Relaxed structures from a DFT study of the reaction O-Sn(tBu)(NMe2)2* + H2O → O-Sn(tBu)(NMe2)(OH)* + HNMe2 (co-reactant's ligand exchange; following O-H* + Sn(tBu)(NMe2)3 → O-Sn(tBu)(NMe2)2* + HNMe2; the grafted Sn is bonded to one O and one OH of the surface) on hydroxylated β-Ga2O3(010), with 5.8 terminal OH and 5.8 bridging OH per nm²

They can include metastable forms and reference structures, such as a clean host or a free molecule. Learned potentials proposed many of the starting structures, and made any amorphous part.

A slab (C8Ga48H54N2O89Sn), relaxed in r2SCAN+rVV10 with the first 64 atoms held:
202
Lattice="11.595 0 0 -2.9132 11.8541 0 0 0 30" pbc="T T F"
H 0.086 2.013 6
H 5.876 2.017 6.003
H 3.481 5.823 6.08
H 9.279 5.826 6.08
H 0.776 6.104 6.14
H 6.575 6.106 6.142
H 3.143 9.469 6.338
H 8.938 9.467 6.337
O 2.661 6.245 6.366
O 8.458 6.245 6.366
O -0.102 5.953 6.536
O 5.697 5.956 6.538
O 8.56 10.249 6.75
O 2.764 10.25 6.752
O -0.211 1.915 6.909
O 5.583 1.913 6.912
H -0.789 7.461 7.334
H 5.008 7.463 7.335
H 4.661 0.448 7.402
H 10.461 0.448 7.402
H -1.98 11.414 7.382
H 3.818 11.414 7.382
H 4.384 3.201 7.571
H 10.173 3.206 7.567
Ga 0.117 4.928 8.009
Ga 5.914 4.929 8.009
Ga 2.827 6.977 7.999
Ga 8.624 6.977 8
O 1.466 0.061 8.066
O 7.262 0.062 8.067
O -1.32 7.886 8.054
O 4.476 7.888 8.054
O 1.3 11.826 8.138
O 7.098 11.827 8.137
O 1.547 3.789 8.156
O 7.344 3.789 8.156
O 4.306 3.982 8.152
O 10.102 3.982 8.155
O 1.374 8.075 8.206
O 7.172 8.075 8.206
Ga 1.709 9.922 8.244
Ga 7.506 9.922 8.244
Ga 1.116 1.959 8.26
Ga 6.912 1.959 8.261
Ga 2.921 4.041 9.534
Ga 8.717 4.042 9.535
Ga 4.236 1.048 9.644
Ga 10.034 1.049 9.644
O 2.686 2.036 9.598
O 8.483 2.036 9.598
O 0.06 5.902 9.586
O 5.857 5.903 9.587
O 2.857 5.961 9.554
O 8.654 5.961 9.554
Ga -0.03 7.827 9.558
Ga 5.768 7.827 9.558
O 0.17 9.834 9.603
O 5.967 9.835 9.604
Ga -1.381 10.825 9.586
Ga 4.416 10.825 9.586
O 2.834 9.941 9.747
O 8.632 9.941 9.747
O 0.026 1.931 9.768
O 5.823 1.93 9.769
O 9.942 3.98 11.048
O -1.291 7.884 11.039
O 4.507 7.879 11.043
O 1.541 3.85 11.138
O 7.334 3.844 11.134
O 4.152 3.978 11.051
Ga -0.04 4.837 11.071
Ga 5.763 4.844 11.077
Ga 2.898 7.004 11.066
Ga 8.698 7.005 11.072
O 1.333 8.018 11.135
O 7.124 8.009 11.141
O -1.404 11.823 11.145
O 4.273 0.05 11.188
O 10.074 0.045 11.187
Ga 1.326 1.876 11.22
Ga 7.125 1.867 11.229
Ga 1.551 9.994 11.208
Ga 7.342 9.988 11.211
O 4.396 11.811 11.163
Ga 2.99 4.047 12.568
Ga 8.772 4.042 12.565
O 0.056 5.904 12.567
O 5.831 5.888 12.593
O 2.819 5.962 12.584
O 8.609 5.964 12.588
Ga -0.122 7.82 12.565
Ga 5.673 7.806 12.57
O 0.091 9.812 12.643
Ga 4.344 1.061 12.732
Ga 10.148 1.062 12.73
O 0.167 1.924 12.745
O 8.57 2.05 12.659
O 2.772 2.067 12.658
O 5.896 9.795 12.661
O 8.505 9.923 12.732
O 2.713 9.95 12.738
Ga -1.487 10.804 12.681
Ga 4.33 10.814 12.723
O 5.966 1.916 12.764
O 4.263 3.995 14.036
O 10.091 4.007 13.984
O -1.414 7.838 14.011
O 4.386 7.872 14.018
Ga 0.068 4.913 14.098
Ga 5.865 4.857 14.113
Ga 8.597 6.949 14.14
Ga 2.79 7 14.1
O 1.227 7.963 14.127
O 10.091 0.006 14.248
O 1.613 3.908 14.197
O 7.442 3.916 14.151
O 7.032 7.926 14.182
Ga 7.252 9.936 14.238
Ga 1.452 9.961 14.216
O -1.421 11.835 14.217
O 4.287 0.041 14.264
Ga 1.411 1.901 14.253
Ga 7.199 1.906 14.28
O 4.398 11.818 14.287
Ga 3.142 4.022 15.536
Ga 9.035 3.997 15.525
Ga 5.487 7.83 15.539
Ga -0.331 7.858 15.539
O 2.796 2.149 15.626
O 8.598 2.169 15.612
O 5.846 5.921 15.636
O 0.085 5.975 15.618
O 2.8 5.956 15.628
O 0.082 9.689 15.614
O 5.871 9.679 15.64
O 8.65 9.826 15.613
O 0.058 1.91 15.706
O 5.888 2.027 15.728
O 8.653 5.881 15.679
O 2.784 9.834 15.694
Ga -1.359 10.812 15.736
Ga 10.017 0.996 15.795
Ga 4.287 1.094 15.801
Ga 4.429 10.784 15.82
H -0.148 2.779 16.147
H 5.311 5.465 16.331
H 3.333 6.454 16.31
H -0.336 5.465 16.354
H 9.178 6.39 16.369
H 2.223 10.191 16.414
H 8.303 9.737 16.54
H 6.328 2.103 16.666
O 10.419 4 16.802
O -1.395 7.524 17.026
O 4.423 7.521 17.036
O 4.198 4.197 17.051
H 1.419 0.75 17.204
H 6.701 4.227 17.163
O 1.517 11.847 17.246
O 9.694 0.165 17.347
O -1.245 11.678 17.334
H 4.009 8.307 17.402
H -1.841 8.258 17.461
O 4.149 11.527 17.47
H 0.622 11.676 17.592
H 3.185 11.685 17.593
H 10.176 3.536 17.659
H 3.783 4.727 17.739
H 8.282 3.991 17.947
C 7.21 3.821 18.04
H 7.574 10.701 17.957
N 6.897 2.399 18.198
O 8.235 9.998 18.213
H -2.556 10.541 18.298
H -0.083 1.336 18.494
Sn 8.45 1.035 18.665
H 4.87 2.723 18.664
H 6.877 4.42 18.897
H 0.374 2.99 18.95
C 5.745 2.231 19.097
N 9.907 2.543 19.101
H 5.503 1.176 19.217
C -0.288 2.145 19.194
H 5.712 9.749 19.283
H 4.016 10.109 19.635
C 5.031 10.161 20.031
H 5.927 2.663 20.092
H 10.066 4.415 20.08
H -0.011 1.799 20.2
C 9.574 3.44 20.201
H 8.499 3.621 20.251
H 7.566 11.205 20.37
C 5.41 11.579 20.441
H 5.082 9.511 20.915
H 6.296 0.223 21.101
C 6.807 11.58 21.06
H 9.889 3.037 21.176
H 10.016 0.72 21.4
C 7.324 0.264 21.462
H 7.543 1.295 21.754
H 6.808 10.92 21.937
H 4.464 11.504 22.371

A slab (C6Ga48H47NO89Sn), relaxed in r2SCAN+rVV10 with the first 64 atoms held:
192
Lattice="11.595 0 0 -2.9132 11.8541 0 0 0 30" pbc="T T F"
H 0.086 2.013 6
H 5.876 2.017 6.003
H 3.481 5.823 6.08
H 9.279 5.826 6.08
H 0.776 6.104 6.14
H 6.575 6.106 6.142
H 3.143 9.469 6.338
H 8.938 9.467 6.337
O 2.661 6.245 6.366
O 8.458 6.245 6.366
O -0.102 5.953 6.536
O 5.697 5.956 6.538
O 8.56 10.249 6.75
O 2.764 10.25 6.752
O -0.211 1.915 6.909
O 5.583 1.913 6.912
H -0.789 7.461 7.334
H 5.008 7.463 7.335
H 4.661 0.448 7.402
H 10.461 0.448 7.402
H -1.98 11.414 7.382
H 3.818 11.414 7.382
H 4.384 3.201 7.571
H 10.173 3.206 7.567
Ga 0.117 4.928 8.009
Ga 5.914 4.929 8.009
Ga 2.827 6.977 7.999
Ga 8.624 6.977 8
O 1.466 0.061 8.066
O 7.262 0.062 8.067
O -1.32 7.886 8.054
O 4.476 7.888 8.054
O 1.3 11.826 8.138
O 7.098 11.827 8.137
O 1.547 3.789 8.156
O 7.344 3.789 8.156
O 4.306 3.982 8.152
O 10.102 3.982 8.155
O 1.374 8.075 8.206
O 7.172 8.075 8.206
Ga 1.709 9.922 8.244
Ga 7.506 9.922 8.244
Ga 1.116 1.959 8.26
Ga 6.912 1.959 8.261
Ga 2.921 4.041 9.534
Ga 8.717 4.042 9.535
Ga 4.236 1.048 9.644
Ga 10.034 1.049 9.644
O 2.686 2.036 9.598
O 8.483 2.036 9.598
O 0.06 5.902 9.586
O 5.857 5.903 9.587
O 2.857 5.961 9.554
O 8.654 5.961 9.554
Ga -0.03 7.827 9.558
Ga 5.768 7.827 9.558
O 0.17 9.834 9.603
O 5.967 9.835 9.604
Ga -1.381 10.825 9.586
Ga 4.416 10.825 9.586
O 2.834 9.941 9.747
O 8.632 9.941 9.747
O 0.026 1.931 9.768
O 5.823 1.93 9.769
O 4.152 3.979 11.049
O 9.947 3.978 11.042
O -1.29 7.892 11.039
O 4.507 7.881 11.039
O 1.541 3.847 11.137
O 7.334 3.843 11.129
Ga -0.036 4.841 11.075
Ga 5.763 4.844 11.081
Ga 2.896 7.011 11.059
Ga 8.702 7.011 11.065
O 1.33 8.022 11.14
O 7.129 8.015 11.138
O 10.076 0.044 11.185
O 4.268 0.053 11.195
Ga 1.329 1.873 11.221
Ga 7.123 1.864 11.22
Ga 1.549 9.998 11.212
Ga 7.345 9.992 11.214
O -1.405 11.818 11.153
O 4.397 11.809 11.162
O 8.57 2.05 12.65
Ga 2.99 4.043 12.568
Ga 8.773 4.046 12.554
O 0.047 5.912 12.573
O 5.85 5.894 12.593
O 2.808 5.96 12.567
O 8.622 5.966 12.575
Ga -0.129 7.828 12.569
Ga 5.682 7.808 12.558
Ga 10.152 1.067 12.722
O 0.174 1.922 12.745
O 2.78 2.059 12.666
O 0.09 9.815 12.659
O 5.893 9.793 12.657
O 8.511 9.931 12.747
O 2.696 9.963 12.741
Ga -1.481 10.821 12.707
Ga 4.322 10.808 12.72
Ga 4.346 1.048 12.752
O 5.965 1.904 12.754
O 4.276 4.024 14.017
O 10.091 4.001 13.969
O 4.392 7.833 14.002
O -1.43 7.864 14.016
O 7.446 3.93 14.136
Ga 0.071 4.904 14.098
Ga 5.876 4.885 14.132
Ga 8.601 6.94 14.127
Ga 2.786 6.979 14.085
O 10.088 0.017 14.234
Ga 7.214 1.903 14.243
O 1.621 3.91 14.177
O 7.053 7.934 14.168
O 1.224 7.953 14.152
Ga 7.266 9.946 14.235
Ga 1.435 9.961 14.246
O -1.419 11.843 14.25
O 4.296 0.041 14.312
Ga 1.415 1.914 14.262
O 4.392 11.813 14.284
Ga 3.189 4.024 15.543
Ga 9.022 3.996 15.504
Ga 5.489 7.828 15.511
Ga -0.339 7.852 15.539
O 2.813 2.18 15.63
O 8.579 2.165 15.602
O 2.789 5.92 15.611
O 0.062 5.965 15.621
O 0.05 9.692 15.621
O 5.908 9.662 15.615
O 2.847 9.809 15.578
O 0.056 1.94 15.707
O 5.875 2.09 15.658
O 5.854 5.943 15.676
O 8.636 5.881 15.666
Ga 10.021 1.016 15.783
Ga 4.291 1.103 15.833
O 8.572 9.963 15.785
Ga 4.46 10.751 15.798
Ga -1.354 10.855 15.811
H -0.165 2.808 16.146
H 2.824 9.103 16.243
H -0.369 5.449 16.35
H 3.261 6.412 16.328
H 5.307 5.442 16.358
H 9.155 6.385 16.36
H 6.344 2.161 16.539
H 8.005 10.284 16.513
O 10.366 4.007 16.794
O 4.194 7.794 16.886
O 4.251 4.373 17.032
O -1.42 7.548 17.017
O 9.713 0.093 17.28
H 1.408 0.79 17.266
H 4.695 3.626 17.446
H -1.861 8.332 17.356
O 4.121 11.437 17.445
O -1.138 11.755 17.357
O 4.517 0.424 17.5
H 3.15 11.624 17.542
H 10.067 3.476 17.614
H 3.651 0.071 17.778
H 4.517 7.688 17.785
O 6.845 2.213 18.175
H 6.039 1.758 18.459
Sn 8.411 0.935 18.558
H -0.225 1.346 18.84
N 9.676 2.595 18.937
H 0.131 3.059 19.138
H 4.992 9.735 19.126
C 11.029 2.24 19.366
H 8.114 3.896 19.464
H 9.743 4.575 19.65
H 6.654 10.039 19.649
C 9.135 3.668 19.769
C 5.606 10.107 19.948
H 3.086 11.251 19.917
C 5.215 11.534 20.328
H -0.501 2.053 20.446
C 3.742 11.596 20.72
H 9.135 3.415 20.84
H 5.459 9.447 20.814
H 6.348 0.753 21.003
H 10.066 0.109 21.234
C 9.003 0.177 21.473
H 3.566 10.947 21.588
H 8.781 1.211 21.745
H 5.914 11.413 22.363

A slab (C6Ga48H47NO89Sn), relaxed in r2SCAN+rVV10 with the first 64 atoms held:
192
Lattice="11.595 0 0 -2.9132 11.8541 0 0 0 30" pbc="T T F"
H 0.086 2.013 6
H 5.876 2.017 6.003
H 3.481 5.823 6.08
H 9.279 5.826 6.08
H 0.776 6.104 6.14
H 6.575 6.106 6.142
H 3.143 9.469 6.338
H 8.938 9.467 6.337
O 2.661 6.245 6.366
O 8.458 6.245 6.366
O -0.102 5.953 6.536
O 5.697 5.956 6.538
O 8.56 10.249 6.75
O 2.764 10.25 6.752
O -0.211 1.915 6.909
O 5.583 1.913 6.912
H -0.789 7.461 7.334
H 5.008 7.463 7.335
H 4.661 0.448 7.402
H 10.461 0.448 7.402
H -1.98 11.414 7.382
H 3.818 11.414 7.382
H 4.384 3.201 7.571
H 10.173 3.206 7.567
Ga 0.117 4.928 8.009
Ga 5.914 4.929 8.009
Ga 2.827 6.977 7.999
Ga 8.624 6.977 8
O 1.466 0.061 8.066
O 7.262 0.062 8.067
O -1.32 7.886 8.054
O 4.476 7.888 8.054
O 1.3 11.826 8.138
O 7.098 11.827 8.137
O 1.547 3.789 8.156
O 7.344 3.789 8.156
O 4.306 3.982 8.152
O 10.102 3.982 8.155
O 1.374 8.075 8.206
O 7.172 8.075 8.206
Ga 1.709 9.922 8.244
Ga 7.506 9.922 8.244
Ga 1.116 1.959 8.26
Ga 6.912 1.959 8.261
Ga 2.921 4.041 9.534
Ga 8.717 4.042 9.535
Ga 4.236 1.048 9.644
Ga 10.034 1.049 9.644
O 2.686 2.036 9.598
O 8.483 2.036 9.598
O 0.06 5.902 9.586
O 5.857 5.903 9.587
O 2.857 5.961 9.554
O 8.654 5.961 9.554
Ga -0.03 7.827 9.558
Ga 5.768 7.827 9.558
O 0.17 9.834 9.603
O 5.967 9.835 9.604
Ga -1.381 10.825 9.586
Ga 4.416 10.825 9.586
O 2.834 9.941 9.747
O 8.632 9.941 9.747
O 0.026 1.931 9.768
O 5.823 1.93 9.769
O 4.152 3.979 11.049
O 9.947 3.978 11.042
O -1.29 7.892 11.039
O 4.507 7.881 11.039
O 1.541 3.847 11.137
O 7.334 3.843 11.129
Ga -0.036 4.841 11.075
Ga 5.762 4.844 11.08
Ga 2.896 7.011 11.059
Ga 8.701 7.011 11.065
O 1.33 8.023 11.14
O 7.129 8.015 11.138
O 10.076 0.044 11.185
O 4.268 0.053 11.195
Ga 1.329 1.873 11.221
Ga 7.123 1.864 11.22
Ga 1.549 9.998 11.212
Ga 7.345 9.992 11.214
O -1.405 11.818 11.153
O 4.398 11.809 11.162
Ga 2.99 4.043 12.568
Ga 8.773 4.046 12.553
O 0.048 5.912 12.572
O 5.85 5.894 12.592
O 2.808 5.96 12.567
O 8.622 5.966 12.575
Ga -0.129 7.828 12.569
Ga 5.682 7.808 12.558
Ga 10.153 1.067 12.723
O 0.174 1.922 12.745
O 8.569 2.05 12.651
O 2.78 2.059 12.667
O 0.09 9.815 12.659
O 5.893 9.793 12.658
O 8.511 9.932 12.748
O 2.696 9.964 12.742
Ga -1.481 10.82 12.708
Ga 4.322 10.808 12.722
Ga 4.346 1.047 12.752
O 5.966 1.903 12.754
O 4.277 4.024 14.017
O 10.092 4.002 13.967
O 4.392 7.832 14.002
O -1.429 7.865 14.016
O 7.447 3.93 14.135
Ga 0.072 4.904 14.097
Ga 5.876 4.885 14.131
Ga 8.602 6.94 14.126
Ga 2.785 6.978 14.085
O 10.088 0.017 14.236
Ga 7.214 1.903 14.244
O 1.621 3.909 14.177
O 7.052 7.933 14.168
O 1.225 7.954 14.153
Ga 7.265 9.946 14.235
Ga 1.436 9.961 14.247
O 4.296 0.041 14.312
Ga 1.414 1.914 14.263
O -1.419 11.843 14.25
O 4.393 11.813 14.287
Ga 3.191 4.024 15.543
Ga 9.024 3.997 15.502
Ga 5.49 7.826 15.51
Ga -0.338 7.853 15.539
O 2.814 2.181 15.631
O 8.578 2.167 15.603
O 2.789 5.919 15.611
O 0.064 5.966 15.619
O 0.051 9.692 15.622
O 5.909 9.66 15.617
O 2.848 9.81 15.579
O 0.055 1.941 15.707
O 5.874 2.089 15.657
O 5.856 5.942 15.676
O 8.637 5.881 15.665
Ga 10.02 1.017 15.784
Ga 4.29 1.101 15.833
O 8.572 9.962 15.784
Ga 4.462 10.751 15.801
Ga -1.355 10.855 15.811
H -0.166 2.809 16.145
H 2.822 9.104 16.244
H -0.367 5.45 16.348
H 3.263 6.413 16.326
H 5.308 5.439 16.357
H 9.155 6.385 16.359
H 6.341 2.162 16.539
H 8.006 10.279 16.514
O 10.37 4.007 16.789
O 4.194 7.791 16.886
O 4.257 4.374 17.031
O -1.419 7.546 17.017
O 9.707 0.096 17.282
H 1.401 0.787 17.269
H 4.702 3.628 17.444
H -1.853 8.329 17.367
O -1.143 11.754 17.359
O 4.515 0.419 17.499
O 4.122 11.431 17.451
H 3.151 11.615 17.545
H 10.067 3.475 17.607
H 3.649 0.069 17.778
H 4.516 7.664 17.782
O 6.831 2.209 18.177
H 6.026 1.745 18.451
Sn 8.404 0.941 18.558
H -0.238 1.357 18.867
N 9.662 2.607 18.929
H 0.115 3.076 19.138
H 5.065 9.739 19.12
C 11.011 2.261 19.374
H 8.096 3.921 19.404
H 9.723 4.597 19.61
C 9.109 3.694 19.734
H 6.711 10.084 19.669
H 3.106 11.205 19.905
C 5.656 10.124 19.953
C 5.225 11.54 20.33
H 11.069 2.092 20.458
C 3.748 11.563 20.714
H 9.088 3.459 20.808
H 5.515 9.458 20.814
H 6.328 0.709 21.002
H 10.058 0.165 21.25
C 8.992 0.205 21.481
H 3.586 10.903 21.576
H 8.741 1.233 21.754
H 5.914 11.434 22.368

A slab (C6Ga48H47NO89Sn), relaxed in r2SCAN+rVV10 with the first 64 atoms held:
192
Lattice="11.595 0 0 -2.9132 11.8541 0 0 0 30" pbc="T T F"
H 0.086 2.013 6
H 5.876 2.017 6.003
H 3.481 5.823 6.08
H 9.279 5.826 6.08
H 0.776 6.104 6.14
H 6.575 6.106 6.142
H 3.143 9.469 6.338
H 8.938 9.467 6.337
O 2.661 6.245 6.366
O 8.458 6.245 6.366
O -0.102 5.953 6.536
O 5.697 5.956 6.538
O 8.56 10.249 6.75
O 2.764 10.25 6.752
O -0.211 1.915 6.909
O 5.583 1.913 6.912
H -0.789 7.461 7.334
H 5.008 7.463 7.335
H 4.661 0.448 7.402
H 10.461 0.448 7.402
H -1.98 11.414 7.382
H 3.818 11.414 7.382
H 4.384 3.201 7.571
H 10.173 3.206 7.567
Ga 0.117 4.928 8.009
Ga 5.914 4.929 8.009
Ga 2.827 6.977 7.999
Ga 8.624 6.977 8
O 1.466 0.061 8.066
O 7.262 0.062 8.067
O -1.32 7.886 8.054
O 4.476 7.888 8.054
O 1.3 11.826 8.138
O 7.098 11.827 8.137
O 1.547 3.789 8.156
O 7.344 3.789 8.156
O 4.306 3.982 8.152
O 10.102 3.982 8.155
O 1.374 8.075 8.206
O 7.172 8.075 8.206
Ga 1.709 9.922 8.244
Ga 7.506 9.922 8.244
Ga 1.116 1.959 8.26
Ga 6.912 1.959 8.261
Ga 2.921 4.041 9.534
Ga 8.717 4.042 9.535
Ga 4.236 1.048 9.644
Ga 10.034 1.049 9.644
O 2.686 2.036 9.598
O 8.483 2.036 9.598
O 0.06 5.902 9.586
O 5.857 5.903 9.587
O 2.857 5.961 9.554
O 8.654 5.961 9.554
Ga -0.03 7.827 9.558
Ga 5.768 7.827 9.558
O 0.17 9.834 9.603
O 5.967 9.835 9.604
Ga -1.381 10.825 9.586
Ga 4.416 10.825 9.586
O 2.834 9.941 9.747
O 8.632 9.941 9.747
O 0.026 1.931 9.768
O 5.823 1.93 9.769
O 9.947 3.98 11.042
O -1.291 7.887 11.039
O 4.506 7.875 11.044
O 7.335 3.85 11.127
O 1.543 3.851 11.138
O 4.15 3.985 11.054
Ga -0.037 4.84 11.073
Ga 5.762 4.849 11.083
Ga 2.896 7.001 11.073
Ga 8.698 7.008 11.069
O 1.33 8.016 11.138
O 7.126 8.011 11.143
O 4.273 0.046 11.185
O 10.076 0.041 11.183
Ga 1.329 1.875 11.221
Ga 7.128 1.87 11.217
Ga 1.549 9.99 11.207
Ga 7.348 9.987 11.216
O -1.404 11.817 11.154
O 4.396 11.812 11.157
O 8.573 2.053 12.64
Ga 2.989 4.05 12.576
Ga 8.775 4.048 12.554
O 0.052 5.907 12.572
O 5.844 5.894 12.6
O 2.815 5.967 12.596
O 8.616 5.968 12.583
Ga -0.129 7.819 12.567
Ga 5.67 7.808 12.572
O 0.089 9.808 12.649
Ga 4.348 1.064 12.723
Ga 10.154 1.068 12.718
O 0.174 1.924 12.744
O 5.967 1.918 12.746
O 2.776 2.063 12.659
O 5.894 9.79 12.654
O 2.707 9.94 12.738
Ga -1.484 10.815 12.707
Ga 4.324 10.803 12.706
O 8.509 9.926 12.752
O 4.276 3.998 14.022
O 10.099 4.004 13.967
O -1.423 7.858 14.018
O 4.391 7.859 14.026
O 7.447 3.919 14.138
Ga 0.081 4.9 14.097
Ga 5.871 4.868 14.128
Ga 8.599 6.946 14.136
Ga 2.798 6.982 14.131
O 10.086 0.013 14.227
Ga 7.215 1.903 14.239
O 1.631 3.905 14.189
O 7.049 7.942 14.193
O 1.23 7.954 14.152
Ga 7.246 9.945 14.239
Ga 1.432 9.958 14.214
O -1.429 11.838 14.25
O 4.284 0.037 14.252
Ga 1.422 1.909 14.258
O 4.385 11.816 14.26
Ga 9.033 3.99 15.499
Ga 5.496 7.824 15.548
Ga -0.318 7.852 15.534
O 2.817 2.156 15.637
O 8.6 2.157 15.573
Ga 3.201 4.011 15.561
O 0.084 5.962 15.618
O 0.042 9.699 15.606
O 5.855 9.684 15.611
O 0.065 1.944 15.696
O 5.88 2.027 15.677
O 2.832 5.918 15.651
O 5.872 5.921 15.657
O 8.649 5.875 15.667
O 2.759 9.846 15.693
Ga 10.035 1.011 15.773
Ga 4.283 1.065 15.792
O 8.546 9.957 15.788
Ga -1.378 10.843 15.807
Ga 4.413 10.777 15.783
H -0.148 2.806 16.142
H 5.371 5.448 16.375
H -0.342 5.456 16.353
H 3.333 6.395 16.367
H 9.175 6.377 16.358
H 2.214 10.204 16.424
H 7.992 10.292 16.521
H 6.341 2.116 16.561
O 10.36 4.008 16.809
O -1.397 7.542 17.013
O 4.438 7.562 17.042
O 4.258 4.286 17.052
O 4.471 0.039 17.279
O 9.786 0.105 17.29
H 1.392 0.77 17.273
H -1.843 8.319 17.361
H 4.027 8.356 17.393
O 4.177 11.526 17.436
O -1.189 11.723 17.371
H 4.589 3.503 17.502
H 10.107 3.481 17.638
H 0.664 11.738 17.643
H 3.224 11.731 17.595
O 6.987 2.241 18.115
H 7.227 3.147 18.333
Sn 8.505 0.939 18.584
H -0.128 1.263 18.726
N 9.83 2.555 19.012
H 0.314 2.958 19.028
H 5.549 9.721 19.144
C -0.387 2.154 19.298
H 3.311 10.811 19.747
H 8.358 3.852 19.817
H 9.994 4.507 19.793
H 7.041 10.315 19.877
C 9.411 3.59 19.951
C 5.965 10.198 20.034
C 5.284 11.53 20.34
H -0.227 1.935 20.363
C 3.791 11.331 20.577
H 6.179 0.422 20.734
H 5.822 9.512 20.879
H 9.547 3.291 21
H 9.907 0.509 21.419
H 3.648 10.718 21.476
C 8.837 0.337 21.556
H 8.366 1.292 21.799
H 5.807 11.536 22.429

A slab (C6Ga48H47NO89Sn), relaxed in r2SCAN+rVV10 with the first 64 atoms held:
192
Lattice="11.595 0 0 -2.9132 11.8541 0 0 0 30" pbc="T T F"
H 0.086 2.013 6
H 5.876 2.017 6.003
H 3.481 5.823 6.08
H 9.279 5.826 6.08
H 0.776 6.104 6.14
H 6.575 6.106 6.142
H 3.143 9.469 6.338
H 8.938 9.467 6.337
O 2.661 6.245 6.366
O 8.458 6.245 6.366
O -0.102 5.953 6.536
O 5.697 5.956 6.538
O 8.56 10.249 6.75
O 2.764 10.25 6.752
O -0.211 1.915 6.909
O 5.583 1.913 6.912
H -0.789 7.461 7.334
H 5.008 7.463 7.335
H 4.661 0.448 7.402
H 10.461 0.448 7.402
H -1.98 11.414 7.382
H 3.818 11.414 7.382
H 4.384 3.201 7.571
H 10.173 3.206 7.567
Ga 0.117 4.928 8.009
Ga 5.914 4.929 8.009
Ga 2.827 6.977 7.999
Ga 8.624 6.977 8
O 1.466 0.061 8.066
O 7.262 0.062 8.067
O -1.32 7.886 8.054
O 4.476 7.888 8.054
O 1.3 11.826 8.138
O 7.098 11.827 8.137
O 1.547 3.789 8.156
O 7.344 3.789 8.156
O 4.306 3.982 8.152
O 10.102 3.982 8.155
O 1.374 8.075 8.206
O 7.172 8.075 8.206
Ga 1.709 9.922 8.244
Ga 7.506 9.922 8.244
Ga 1.116 1.959 8.26
Ga 6.912 1.959 8.261
Ga 2.921 4.041 9.534
Ga 8.717 4.042 9.535
Ga 4.236 1.048 9.644
Ga 10.034 1.049 9.644
O 2.686 2.036 9.598
O 8.483 2.036 9.598
O 0.06 5.902 9.586
O 5.857 5.903 9.587
O 2.857 5.961 9.554
O 8.654 5.961 9.554
Ga -0.03 7.827 9.558
Ga 5.768 7.827 9.558
O 0.17 9.834 9.603
O 5.967 9.835 9.604
Ga -1.381 10.825 9.586
Ga 4.416 10.825 9.586
O 2.834 9.941 9.747
O 8.632 9.941 9.747
O 0.026 1.931 9.768
O 5.823 1.93 9.769
O 9.946 3.98 11.042
O -1.292 7.887 11.039
O 4.506 7.875 11.044
O 7.336 3.85 11.127
O 1.542 3.851 11.138
O 4.15 3.986 11.054
Ga -0.037 4.84 11.073
Ga 5.762 4.849 11.082
Ga 2.896 7.001 11.073
Ga 8.698 7.007 11.069
O 1.329 8.015 11.138
O 7.126 8.011 11.143
O 4.272 0.046 11.185
O 10.076 0.041 11.184
Ga 1.329 1.875 11.221
Ga 7.128 1.87 11.217
Ga 1.549 9.99 11.207
Ga 7.348 9.987 11.216
O -1.404 11.817 11.154
O 4.396 11.812 11.157
O 8.573 2.052 12.64
Ga 8.775 4.048 12.555
Ga 2.989 4.05 12.576
O 0.052 5.906 12.572
O 5.844 5.894 12.599
O 2.815 5.968 12.597
O 8.616 5.968 12.585
Ga -0.129 7.819 12.567
Ga 5.67 7.808 12.572
O 0.089 9.808 12.649
Ga 4.348 1.064 12.723
Ga 10.154 1.067 12.719
O 0.174 1.924 12.745
O 5.966 1.919 12.745
O 2.775 2.063 12.658
O 5.894 9.79 12.654
O 2.707 9.939 12.737
Ga -1.484 10.816 12.706
Ga 4.324 10.802 12.705
O 8.509 9.926 12.752
O 4.277 3.998 14.02
O 10.099 4.003 13.967
O -1.422 7.857 14.02
O 4.393 7.859 14.027
O 7.448 3.919 14.137
Ga 0.082 4.899 14.097
Ga 5.872 4.867 14.126
Ga 8.6 6.946 14.137
Ga 2.799 6.983 14.133
O 10.086 0.013 14.229
Ga 7.215 1.903 14.238
O 1.631 3.906 14.19
O 7.05 7.943 14.194
O 1.23 7.953 14.153
Ga 7.246 9.945 14.239
Ga 1.432 9.957 14.213
O -1.429 11.838 14.249
O 4.282 0.036 14.25
Ga 1.421 1.91 14.259
O 4.385 11.816 14.258
Ga 9.033 3.988 15.5
Ga 5.498 7.824 15.549
Ga -0.316 7.851 15.535
O 2.817 2.157 15.638
O 8.598 2.156 15.574
Ga 3.204 4.011 15.56
O 0.085 5.96 15.619
O 0.043 9.7 15.607
O 5.855 9.685 15.612
O 0.064 1.943 15.699
O 5.879 2.026 15.672
O 2.835 5.918 15.653
O 5.874 5.921 15.653
O 8.65 5.874 15.669
O 2.76 9.845 15.689
Ga 10.034 1.01 15.776
Ga 4.282 1.064 15.79
O 8.547 9.957 15.788
Ga -1.377 10.844 15.806
Ga 4.412 10.776 15.779
H -0.15 2.805 16.145
H 5.375 5.446 16.372
H -0.343 5.454 16.354
H 3.333 6.393 16.371
H 9.175 6.373 16.36
H 2.216 10.196 16.423
H 7.993 10.288 16.523
H 6.337 2.118 16.557
O 10.359 4.006 16.811
O 4.27 4.286 17.046
O -1.392 7.54 17.016
O 4.449 7.561 17.048
O 4.472 0.043 17.279
O 9.779 0.109 17.295
H 1.397 0.775 17.268
H -1.832 8.317 17.37
H 4.061 8.356 17.42
O 4.171 11.527 17.431
O -1.183 11.728 17.367
H 4.609 3.503 17.49
H 10.101 3.482 17.642
H 0.665 11.742 17.643
H 3.216 11.73 17.589
O 6.975 2.249 18.104
H 7.219 3.156 18.312
Sn 8.489 0.944 18.579
H -0.141 1.276 18.717
N 9.812 2.561 19.012
H 0.293 2.966 19.061
H 5.562 9.735 19.166
C -0.408 2.155 19.306
H 3.295 10.791 19.718
H 8.338 3.858 19.813
H 9.976 4.511 19.796
C 9.39 3.595 19.95
H 7.025 10.347 19.941
C 5.947 10.221 20.066
C 5.245 11.548 20.342
H -0.26 1.914 20.369
C 3.749 11.33 20.55
H 6.12 0.415 20.681
H 5.785 9.538 20.909
H 9.521 3.294 20.999
H 9.828 0.574 21.446
H 3.597 10.729 21.455
C 8.762 0.376 21.566
H 8.263 1.32 21.795
H 5.732 11.578 22.441
